Computed values

Q: What does RPA@r2SCAN give for hcp tantalum metal (space group P63/mmc)?
A: The energy relative to the Cccm structure is 179.1 meV/atom.